Calculated properties

At the HSE06+SOC level, MoAlB MAB phase (space group Cmcm) shows a undoped Seebeck coefficient (a, 300 K) of -9 μV/K, a undoped Seebeck coefficient (a, 600 K) of -12 μV/K, a undoped Seebeck coefficient (a, 900 K) of -9 μV/K, a undoped Seebeck coefficient (b, 300 K) of -35 μV/K, a undoped Seebeck coefficient (b, 600 K) of -61 μV/K and a undoped Seebeck coefficient (b, 900 K) of -75 μV/K.